Q: What does RPBE//r²SCAN+rVV10 give for the reaction WF4* → WF3* + F* (further dissociation; following WF6 → WF5* + F* and then WF5* → WF4* + F*; the grafted W is bonded to three Ru of the surface) on bare Ru(0001) (1.01 nm² cell) (remark: not checked against measurements)?
A: The reaction energy is 1.12 eV and the reaction energy (to the product, at the best site found) is 0.89 eV.